formula & symmetry & system & method & remark & result \\
\hline
rutile-phase TiO2 containing 2 Sc in place of Ti and 1 vacant O site per 8 formula units & - & Imm2 configuration, lowest in energy of those found, (001) film with biaxial strain η = 0% & DD-PBE0 on r2SCAN+rVV10 geometries & not checked against measurements & theoretical band-gap energy 3.88 eV \\
α-cristobalite SiO2(101) slab with single (Q3) silanols at a coverage of 4.9 nm⁻² & - & surface O atom (bonded to Si, and to Hf of the adsorbate; 0.3 Å below the adsorbate-free surface's top heavy atom) beside the adsorbed product of the step O-HfCl3* + glycol → O-HfCl2(OCH2CH2OH)* + HCl (earlier: HfCl4 binds at O-H and loses Cl as HCl), surface coverage 0.61 nm⁻² & r2SCAN ΔSCF on r2SCAN+rVV10 geometries & its lab check passed, but had no case like this; the product may have lower forms & BE(O 1s) relative to E_vac of the surface prior to adsorption (single-line experimental calibration) 537.05 eV; O 1s CLS relative to the substrate component -0.92 eV; O 1s CLS in the initial-state approximation, relative to the substrate peak -0.28 eV; ΔBE_final(O 1s) vs. substrate peak -0.64 eV \\
OH-terminated amorphous HfO2 (6.7 OH nm⁻²) & - & reaction [C4H10N]* + HfCp(NMe2)3 → NMe2* + [C4H10N]Hf(C5H5)(NMe2)2 (HfCp(NMe2)3 = (cyclopentadienyl)tris(dimethylamido)hafnium) at a full inhibitor layer of butylamine (bound by BuNH2 + OH* → C4H10N* + H2O; 4.2 per nm²), less one molecule per cell,, in-plane cell area 1.19 nm² & rev-vdW-DF2//r2SCAN+rVV10 & not checked against measurements; one patch of a glass that a learned potential made & energy of the separated products relative to the separated reactants 0.27 eV \\
an O vacancy in amorphous In-Zn oxide (In:Zn = 1:3) & - & 153-atom sample no. 6 & DD-PBE0 & a learned potential made the glass; not checked against measurements & E_C − ε(+2/0) with each charge state at its lowest-energy site -0.24 eV \\
a-InGaZnO (In:Ga:Zn = 2:1:1) & - & O atom (neighbours In at 2.06 Å (which has 5 O), In at 2.10 Å (5 O), In at 2.13 Å (6 O); 2.87 Å from the defect) at an O vacancy holding one H (charge -1; as H on metal; the missing O was bonded to 3 In and 1 Ga; nearest metals In at 1.8 Å, In at 2.4 Å, Ga at 2.6 Å, In at 3.5 Å and In at 3.6 Å) & LAK ΔSCF on r2SCAN geometries & not checked against measurements; a learned potential made the glass; it may ionize in a larger cell; metals trap two of the electrons, and in HSE06 such forms are almost never as stable as charge +1; includes a lasting rearrangement of the glass; without the cell's charged background, about 0.2 eV higher per unit of positive charge & O 1s XPS binding energy shift vs. the mean over O atoms in the defect-free film -0.46 eV \\
the gas-phase abstraction Ni(dmap)2 + H → Ni(CH3N(CH3)CHCH(CH3)O)(dmap) + H2 & - & dmap: 1-dimethylamino-2-propoxide & r2SCAN-D4//ωB97X-D3(BJ) & the same calculation in ωB97M-V missed its lab check on activation energies; spin-contaminated & activation enthalpy at 298 K relative to the separated reactants on the doublet surface -6.3 kJ/mol \\
antiparallel 2L PtS2 at the AbC AcB → AbC BaC sliding midpoint & - & at 2 GPa vertical pressure, sites listed from the bottom up, capitals for anions & optB86b-vdW & not checked against measurements; sensitive to the choice of valence shells & stacking energy (enthalpy) referenced to AbC AcB 42.18 meV per unit cell; interlayer separation measured between the facing planes of atoms 2.703 angstrom \\
the gas-phase reaction WO2Br → WOBr + O & - & - & a collision-limit estimate on r2SCAN-D4//PBE0-D3(BJ) with Lindemann falloff & not checked against measurements & log10 of the upper limit to the rate constant in s⁻¹ at 300 °C in 100 Pa of N2 -49.2 \\
gaseous Al(iPr-amd)(C2H5)2 & - & iPr-amd: N,N'-diisopropylacetamidinate & PBE0-D3(BJ) & - & dipole moment μ 3.61 D; E_HOMO -6.18 eV; theoretical HOMO–LUMO energy gap 5.81 eV; ZPE 982.6 kJ/mol; S°(298 K) 626 J/(mol K) \\
gaseous Mo(NH3) & - & name: amminemolybdenum & ωB97M-V//ωB97X-D3(BJ) & a ground state's spin is unsure & ground state multiplicity M 7 \\
InGaZnO4 & P2/m & O_{i}–H_{i} pair, Ga and Zn ordered in rows, charge 0, spin 1/2, about C1 symmetry, nucleus: Ga with 4 O at 1.82 to 1.86 Å, 1.82 Å from the atom with the most spin & r2SCAN on HSE06 geometries & this charge is never the stable one & ⁶⁹Ga quadrupolar coupling constant C_Q -14.2 MHz; net unpaired spin inside the atomic Voronoi polyhedron -0.005 electrons \\
OH-terminated amorphous Al2O3 (7.2 OH nm⁻²) & - & reaction [C8H17S]* + MoO2Cl2 → Cl* + [C8H17S]MoO2Cl at a full inhibitor layer of 1-octanethiol (bound by OctSH + OH* → C8H17S* + H2O; 4.5 per nm²), 1.11 nm² supercell, gas pressure 10 Pa & transition-state theory on optB88-vdW//r2SCAN+rVV10 & not checked against measurements; from a constrained structure, not a true saddle; one patch of a glass that a learned potential made; the slab has a lower form; the top may be a constrained point on the way into the layer; with estimated vibrations & log10 of the net rate per site in s⁻¹ at 250 °C, ignoring competing reactions -0.5; log10 of the net rate per site in s⁻¹ at 400 °C, ignoring competing reactions -0.4; log10 of the net rate per site in s⁻¹ at 550 °C, ignoring competing reactions -0.3 \\
In2O3(111) (bixbyite, hydroxylated, 3.4 bridging OH/nm²) & - & band of the O-H stretch of OH bonded to three In (one mode per cell) at the reacting site after the step O-H* + MoO2Cl2 → O-MoO2Cl* + HCl, 1.8 nm² per periodic cell & rev-vdW-DF2 & not checked against measurements; the product may have lower forms & infrared intensity I_⊥ (per cell, field perpendicular to the surface plane) 18 km/mol \\
5-layer-thick WSe2 film stacked AbA-BaB-AcA-CbC-BcB & - & stacking listed bottom to top, anions in uppercase & rev-vdW-DF2 with spin-orbit coupling & not checked against measurements & CBM energy at 0.56 of the distance from Γ to K, referenced to the top-surface vacuum level -4.180 eV; wavefunction weight on layer 1 from the bottom at the conduction band edge E_c 11 %; wavefunction weight on layer 2 from the bottom at the conduction band edge E_c 44 %; wavefunction weight on layer 3 from the bottom at the conduction band edge E_c 31 %; wavefunction weight on layer 4 from the bottom at the conduction band edge E_c 12 %; wavefunction weight on layer 5 from the bottom at the conduction band edge E_c 2 % \\
Sc-substituted wurtzite AlN (12.5% cation-site substitution) & - & no applied stress, one SQS realization with cell contents Al42Sc6N48 & DFT (PBEsol) & - & √(C_33^D/ρ) 9.83 km s⁻¹ \\
thermal ALD of Cu on Cu(111) from Cu(dmap)2, then Si2H6 & - & doses: 10 Pa for 2 s then 100 Pa for 10 s, with 5 s purges, dmap: 1-dimethylamino-2-propoxide & a mean-field microkinetic model on rev-vdW-DF2 (worse than guessing on published processes) & this model missed its lab check; depends on steps whose barriers are unknown; the precursor already loosens a ligand as it lands; the model has no sink for the precursor's carbon, so any that stays limits growth; unlimited, CVD-like growth from an endless supply of gas, with solid Si favoured & net Cu GPC at 100 °C 1000 atoms/nm²; net Cu GPC at 200 °C 14000 atoms/nm² \\
CuAu-I ordered InGaAs2 & P-4m2 & Ni_{i} center, ordered phase of the alloy, lowest-energy point on the hopping path & hybrid DFT (HSE06) & a rival form or path lies close; not checked against measurements & minimum principal component of the elastic dipole tensor for q = 0 (positive = expansive) 0.0 eV; intermediate eigenvalue of the elastic dipole tensor in charge state 0 (positive for lattice expansion) 2.7 eV; largest eigenvalue of the defect force-dipole tensor at charge 0 (positive when the defect expands the lattice) 4.9 eV \\
decomposition of adsorbed Al(CH3CH(CH2)CH3)3F to adsorbed Al(CH3CH(CH2)CH3)3 and adsorbed F on γ-TiAl(110) with Al termination & - & - & harmonic transition-state theory on RPBE//rev-vdW-DF2 & only an estimate, as no saddle converged & log10 of the rate constant of the forward reaction in s⁻¹ at 200 °C 1.4; log10 of the rate constant of the forward reaction in s⁻¹ at 300 °C 3.4; log10 of the rate constant of the forward reaction in s⁻¹ at 400 °C 4.8; base-10 logarithm of the per-site reverse rate constant in s⁻¹ at 300 °C and unit coverages 11.4 \\
Si & - & vacancy-assisted diffusion of substitutional B on Si sites, path: the lowest for long-range travel, charge 0 & DFT (r2SCAN) & - & activation barrier for hopping 2.49 eV \\
N-for-O substitution in amorphous Ga-Zn oxide with 2 Ga to every 1 Zn & - & charge -1, as a nitride ion, with N bonded to Ga at 1.85 Å, Zn at 1.98 Å, Ga at 1.98 Å, Zn at 2.01 Å & DFT (r2SCAN) & a learned potential made the glass & highest harmonic LVM wavenumber of the defect in a rigid host 711 cm^-1; q_Bader of that N -1.57 e \\
Al(CH2CHCH2)I2 adsorbed on CoAl(110) exposing both Al and Co atoms & - & - & detailed balance with unit sticking on RPBE//rev-vdW-DF2 & the same calculation in rev-vdW-DF2 missed its lab check on binding energies; an adsorbate has partly split; close to its periodic image, so may depend on the cell's size; some starts fell apart, so it may be short-lived & log10 k_des(200 °C) in s⁻¹ 4.1; log10 k_des(300 °C) in s⁻¹ 6.9; log10 k_des(400 °C) in s⁻¹ 8.7 \\
ZrN & Fm-3m & random distribution of Al on the Zr sublattice, defect-to-lattice-site ratio 5.8:100, corresponding to 12% of the zirconium positions & LDA on PBEsol geometries & - & electronic density of states at the Fermi energy, N(E_F) 0.31 states/(eV atom) \\
adsorbed H atom on TaSi2(10-12) with Si termination & - & 1.0 hydrogen atoms per square nanometre, energetically most favourable site & rev-vdW-DF2 & - & H height above the topmost atoms of the clean surface 0.79 angstrom; nearest-neighbor H–Si distance 1.64 angstrom; nearest-neighbor H–Ta distance 2.04 angstrom; Bader charge of the hydrogen atom -0.56 e \\
gas-phase dissociative ionization e⁻ + GaMe3(C2H4) → GaMe3⁺ + C2H4 + 2 e⁻ & - & - & ωB97M-V//ωB97X-D3(BJ) & not checked against measurements & thermodynamic energy threshold E_thr at 0 K 8.79 eV \\
monoclinic ZrO2 of space group P21/c doped with La (6.25% of cation sites) and Si (3.12% of cation sites), compensated by vacancies on 1.56% of O sites & - & no applied stress, one SQS realization with cell contents Zr29La2SiO63 & DFT (r2SCAN) & not checked against measurements; the monoclinic phase is strongly distorted & smallest of the three pseudocubic lattice parameters 5.207 angstrom; intermediate pseudocubic lattice parameter 5.219 angstrom; long-axis lattice parameter of the pseudocubic cell 5.392 angstrom \\
interstitial-site C at the 86° asymmetric boundary joining (8 -9 1 5) and (4 -3 -1 -15) grain surfaces in Ru (hcp) & - & stability rank 8 (of 84 sites, from the most stable down) by ML interatomic potential, 0.97 solute atoms per nm² of area & r2SCAN + Landauer transport & this method missed its lab check on pure metals' clean boundaries & Δγ_GB (specific resistance change from the clean GB) 0.012 fΩ m²; specific resistance 0.826 fΩ m²; mean electron reflectance with the (8 -9 1 5) grain as the incident side 54.6 %; mean electron reflectance with the (4 -3 -1 -15) grain as the incident side 60.5 %; Landauer G/A 0.6965 ×10¹⁵ S/m² \\
chlorine adatom layer on the TiN(100) surface exposing both nitrogen and titanium & - & slab cell with a surface area of 1.07 nm² & optB88-vdW//rev-vdW-DF2 & not checked against measurements; at best metastable in rev-vdW-DF2; a forced packing, past saturation & mean reaction energy per adsorbate for forming the adlayer from Cl2(g), at 12.1 nm⁻² -1.60 eV \\
the reaction TiHCl3* → TiCl3* + H* on Al-terminated Al3Ti(110) & - & - & optB88-vdW//rev-vdW-DF2 & this method puts whole depositions too far uphill & ΔE of reaction with adsorbates at infinite separation 0.42 eV \\
H abstraction from NH3* forming NH2* and H* on Rh(111) functionalized with 1.3 acac per nm² & - & 1.57 nm² cell, acac: acetylacetonate & rev-vdW-DF2 & - & TS N···H distance (bond cleavage) 1.68 angstrom; magnitude of the TS imaginary frequency with the slab atoms held fixed 879 cm^-1; net Bader charge of the adsorbate at the transition state -0.13 e; ZPE difference between transition state and initial state -0.26 eV \\
B2 RuAl & - & - & r2SCAN (VASP) & not checked against measurements & G/A (ballistic) across (001) 1.27 ×10¹⁵ S/m²; G/A (ballistic) across (110) 1.35 ×10¹⁵ S/m²; G/A (ballistic) across (111) 1.37 ×10¹⁵ S/m²; average Sharvin conductance per unit area over all plane orientations 1.35 ×10¹⁵ S/m² \\
gas-phase dissociation ZnCl2(py)⁺ → ZnCl2⁺ + pyridine & - & py: pyridine & ωB97M-V//ωB97X-D3(BJ) & not checked against measurements & 0 K dissociation energy 3.27 eV \\
the reaction CF3* → CF2* + F* on Mo(110) & - & - & harmonic transition-state theory on optB88-vdW//rev-vdW-DF2 & the same calculation in rev-vdW-DF2 missed its lab check on barriers; further bonds break past the saddle & log10 of the rate constant of the forward reaction in s⁻¹ at 200 °C 12.5; log10 of the rate constant of the forward reaction in s⁻¹ at 300 °C 12.7; log10 of the rate constant of the forward reaction in s⁻¹ at 400 °C 12.8; base-10 logarithm of the per-site reverse rate constant in s⁻¹ at 300 °C and unit coverages 2.6 \\